Calculated properties

## BN in F4̄3m, No. 216, primary knock-on boron atom, PKA coordinated by 4 N, 184-atom supercell, 0 K, recoil about 3° off [110] and 38° from the direction to a bonded neighbor, impact parameter 0.1 Å with the B atom 2.5 Å ahead, single trajectory, PKA energy 27.1 eV
r²SCAN molecular dynamics results
number of surviving B vacancies: 1
number of surviving N vacancies: 0.00
final N_int + N_off-site + N_antisite: 1
number of atoms relocated to another lattice site of their own species: 0.00
final PKA displacement: 3.0 Å